First-principles data

Q: What does r2SCAN-D4//ωB97X-D3(BJ) give for the gas-phase abstraction Ir(acac)(CO)2 + O → Ir(CH3C(O)CHC(CH2)O)(CO)2 + OH (acac: acetylacetonate) (remark: the same calculation in ωB97M-V missed its lab check on transition metals' reaction enthalpies)?
A: The enthalpy of reaction at 298 K is -64.3 kJ/mol.

Task: estimate the HSE06 result for a N vacancy adjacent to a Ca atom occupying an Al lattice site (V_N–Ca_Al) in AlN (spin state with total moment 1 μB for defect charge -1 and 0 μB for defect charge -2).
Answer: ΔQ (-1/-2) 1.37 amu^½ Å and ΔR_max between charge states -1 and -2 0.12 Å

Task: estimate the PBEsol on rescaled r2SCAN geometries result for an unsupported 3.15-nm-thick nanosheet with (100) faces, made of OsAl in Pm-3m (21 atomic planes thick, aluminum outermost on each side).
Answer: N(EF) 0.593 states/(eV atom)

Task: estimate the r²SCAN result for an O atom (bonded to 3 Ga; 3.03 Å from the defect) at an O vacancy (charge 0; the missing O was bonded to 3 Ga; nearest metals Ga at 1.5 Å, Ga at 1.8 Å, Ga at 2.4 Å, Zn at 3.2 Å and Ga at 3.5 Å) in amorphous Ga-Zn oxide (Ga:Zn = 5:1) (remark: such values missed their lab check; a learned potential made the glass).
Answer: C_Q (e²qQ/h) of ¹⁷O 5.86 MHz and quadrupolar asymmetry 0.05